Computed values

According to harmonic transition-state theory on RPBE//rev-vdW-DF2, the reaction N2* → 2 N* on Al/Cu-terminated η2-CuAl(001) (axes b < c < a) (remark: the reactant is unbound in this method, so this means little) has a log10(kf/s⁻¹) at 200 °C of -10.4, a log10(kf/s⁻¹) at 300 °C of -6.6 and a log10(kf/s⁻¹) at 400 °C of -4.0. At the harmonic transition-state theory on RPBE//rev-vdW-DF2 level, the decomposition of adsorbed acetylacetonate into CH3C(O)CHC(CH2)O* and H* on Al-terminated Ni2Al3(10-11) (acac: acetylacetonate) shows a log10(kf/s⁻¹) at 200 °C of 4.3, a log10(kf/s⁻¹) at 300 °C of 5.7, a log10(kf/s⁻¹) at 400 °C of 6.7 and a 300 °C reverse rate constant per site at unit coverages, log10(k/s⁻¹) of 0.8. At the harmonic transition-state theory on RPBE//rev-vdW-DF2 level, the reaction Co(iPr-dad)2* → Co(iPr-dad)* + iPr-dad* on Co/Si-terminated CoSi(100) precovered with 5.1 Cl per nm² (1.56 nm² cell, iPr-dad: 1,4-diisopropyl-1,4-diazabutadiene) (remark: the barrier may be far too high, as the path may not begin at the reactant's lowest pose; the surface itself rearranges; the layer rearranges into a higher form than its reference, and a lower one may exist; a lower path may have been missed; DFT didn't follow the whole path; may be too fast, as any rise to the separated fragments isn't counted; the reactant is unbound in this method, so this means little) shows a log10(kf/s⁻¹) at 200 °C of -23.7, a log10(kf/s⁻¹) at 300 °C of -17.5 and a log10(kf/s⁻¹) at 400 °C of -13.1. According to harmonic transition-state theory on optB88-vdW//rev-vdW-DF2, dissociation of adsorbed N2H4 into 2 adsorbed NH2 on Ir(100) (remark: the same calculation in rev-vdW-DF2 missed its lab check on barriers) has a log10(kf/s⁻¹) at 200 °C of 11.6, a log10(kf/s⁻¹) at 300 °C of 11.9, a log10(kf/s⁻¹) at 400 °C of 12.2, a 300 °C reverse rate constant per site at unit coverages, log10(k/s⁻¹) of -6.9 and a common logarithm of the reaction probability per molecule striking the surface from the gas at 300 °C of 0.0. According to harmonic transition-state theory on rev-vdW-DF2, the reaction Zr(C2H5)Cp2Cl* + H* → ZrCp2Cl* + C2H6* on Al-terminated D023-ZrAl3(110) (remark: this method missed its lab check on barriers; a lower minimum lies just before the saddle) has a base-10 logarithm of the per-site forward rate constant in s⁻¹ at 200 °C and unit coverages of 5.1, a base-10 logarithm of the per-site forward rate constant in s⁻¹ at 300 °C and unit coverages of 6.3 and a base-10 logarithm of the per-site forward rate constant in s⁻¹ at 400 °C and unit coverages of 7.2. At the harmonic transition-state theory on RPBE//rev-vdW-DF2 level, the reaction Al(CH3CH(CH2)CH3)Cl2* → AlCl2* + CH3CH(CH2)CH3* on Al/Ru-terminated RuAl(110) shows a log10(kf/s⁻¹) at 200 °C of 8.2, a log10(kf/s⁻¹) at 300 °C of 9.1, a log10(kf/s⁻¹) at 400 °C of 9.7, a 300 °C reverse rate constant per site at unit coverages, log10(k/s⁻¹) of 9.0 and a common logarithm of the reaction probability per molecule striking the surface from the gas at 300 °C of -1.2. According to harmonic transition-state theory on r2SCAN+rVV10//rev-vdW-DF2, the reaction Ni(CH2CHCH2)(Cp)* → Ni(Cp)* + CH2CHCH2* on Si-terminated NiSi2(111) precovered with 5.2 H per nm² (1.15 nm² cell) (remark: the same calculation in rev-vdW-DF2 missed its lab check on clean surfaces' barriers; the layer rearranges into a higher form than its reference, and a lower one may exist; DFT didn't follow the whole path; may be too fast, as any rise to the separated fragments isn't counted) has a log10(kf/s⁻¹) at 200 °C of 6.5, a log10(kf/s⁻¹) at 300 °C of 7.8, a log10(kf/s⁻¹) at 400 °C of 8.8 and a decadic logarithm of the reactive sticking coefficient at 300 °C in the absence of blocking by the layer of 0.0. At the harmonic transition-state theory on r2SCAN+rVV10//rev-vdW-DF2 level, the SiBr2I2* → SiBr2I* + I* step on ZrSi2(021) with Si termination and axes c < a < b (remark: the same calculation in rev-vdW-DF2 missed its lab check on barriers) shows a log10(kf/s⁻¹) at 200 °C of 12.0, a log10(kf/s⁻¹) at 300 °C of 12.0, a log10(kf/s⁻¹) at 400 °C of 12.1, a 300 °C reverse rate constant per site at unit coverages, log10(k/s⁻¹) of -5.8 and a common logarithm of the reaction probability per molecule striking the surface from the gas at 300 °C of 0.0. At the harmonic transition-state theory on rev-vdW-DF2 level, the reaction Ir(C2H4)2(Cp)* + H* → Ir(C2H4)2* + CpH* on Si-terminated IrSi(011) (axes b < a < c) (remark: this method missed its lab check on barriers; the path may rise further; the barrier may be far too high, as the path may not begin at the reactant's lowest pose; only an estimate, as no saddle converged) shows a base-10 logarithm of the per-site forward rate constant in s⁻¹ at 200 °C and unit coverages of -3.0, a base-10 logarithm of the per-site forward rate constant in s⁻¹ at 300 °C and unit coverages of 0.2, a base-10 logarithm of the per-site forward rate constant in s⁻¹ at 400 °C and unit coverages of 2.4 and a 300 °C reverse rate constant per site at unit coverages, log10(k/s⁻¹) of -14.5. According to harmonic transition-state theory on rev-vdW-DF2, the reaction MoO(PhEt)* → Mo(PhEt)* + O* on Mo(321) precovered with 13.2 O per nm² (1.67 nm² cell, PhEt: ethylbenzene) (remark: this method missed its lab check on clean surfaces' barriers; the layer has a lower arrangement that the search missed; the barrier may be too high, as the path starts above the reactants' lowest state; may be too fast, as any rise to the separated fragments isn't counted) has a log10(kf/s⁻¹) at 200 °C of -6.7, a log10(kf/s⁻¹) at 300 °C of -3.2 and a log10(kf/s⁻¹) at 400 °C of -0.8. According to harmonic transition-state theory on RPBE//rev-vdW-DF2, dissociation of adsorbed Co(CH2CHCH2)(CO)3 into Co(CH2CHCH)(CO)3* and H* on Si-terminated CoSi2(111) bearing 2.7 N(CH3)2 per nm² (supercell area of 1.49 nm²) (remark: may be too fast, as any rise to the separated fragments isn't counted; the reactant is unbound in this method, so this means little) has a log10(kf/s⁻¹) at 200 °C of 2.2, a log10(kf/s⁻¹) at 300 °C of 3.9 and a log10(kf/s⁻¹) at 400 °C of 5.1. According to harmonic transition-state theory on RPBE//rev-vdW-DF2, the reaction Ru(EtCp)(dmpd)* → Ru(EtCp)* + dmpd* on Ru(10-15) precovered with 5.9 O per nm² (1.69 nm² cell, dmpd: 2,4-dimethylpentadienyl) (remark: the layer rearranges into a higher form than its reference, and a lower one may exist; the barrier may be far too high, as the path may not begin at the reactant's lowest pose; the search may have missed a lower arrangement of the layer; may be too fast, as any rise to the separated fragments isn't counted) has a log10(kf/s⁻¹) at 200 °C of 4.2, a log10(kf/s⁻¹) at 300 °C of 5.8 and a log10(kf/s⁻¹) at 400 °C of 6.9. According to harmonic transition-state theory on r2SCAN+rVV10//rev-vdW-DF2, the reaction Cu(P(CH3)3)(acac)* → Cu(P(CH3)3)* + acac* on Al-terminated θ-CuAl2(001) precovered with 10.9 Al per nm² (1.83 nm² cell, acac: acetylacetonate) (remark: the same calculation in rev-vdW-DF2 missed its lab check on clean surfaces' barriers; the surface itself rearranges; an adsorbed state may be short-lived; it may split as it lands; the saddle has no imaginary mode on a rigid slab; an earlier saddle may be higher) has a log10(kf/s⁻¹) at 200 °C of 12.3, a log10(kf/s⁻¹) at 300 °C of 12.3 and a log10(kf/s⁻¹) at 400 °C of 12.3. At the harmonic transition-state theory on r2SCAN+rVV10//rev-vdW-DF2 level, SiBr3N(CH3)2* dissociation into N(CH3)2* + SiBr3* on the silicon-terminated (210) surface of HfSi (b < c < a setting) (remark: the same calculation in rev-vdW-DF2 missed its lab check on barriers; the path may rise further; a lower path, on which other bonds change too, may exist; only an estimate, as no saddle converged) shows a log10(kf/s⁻¹) at 200 °C of 6.3, a log10(kf/s⁻¹) at 300 °C of 7.1, a log10(kf/s⁻¹) at 400 °C of 7.7, a 300 °C reverse rate constant per site at unit coverages, log10(k/s⁻¹) of -5.5 and a common logarithm of the reaction probability per molecule striking the surface from the gas at 300 °C of -1.1. At the harmonic transition-state theory on RPBE//rev-vdW-DF2 level, CH3N(CH)CH2(ads) → CH3NCH2(ads) + CH(ads) on NiAl(100) with Al termination shows a log10(kf/s⁻¹) at 200 °C of 3.5, a log10(kf/s⁻¹) at 300 °C of 5.4, a log10(kf/s⁻¹) at 400 °C of 6.7 and a 300 °C reverse rate constant per site at unit coverages, log10(k/s⁻¹) of -2.0. According to harmonic transition-state theory on rev-vdW-DF2, the reaction SiH3CH3* → SiH2CH3* + H* on Ni-terminated δ-Ni2Si(100) (axes b < a < c) precovered with 2.9 PF3 per nm² (supercell area of 1.05 nm²) (remark: this method missed its lab check on clean surfaces' barriers; it may split as it lands; the layer rearranges into a higher form than its reference, and a lower one may exist) has a log10(kf/s⁻¹) at 200 °C of 10.8, a log10(kf/s⁻¹) at 300 °C of 11.2 and a log10(kf/s⁻¹) at 400 °C of 11.6.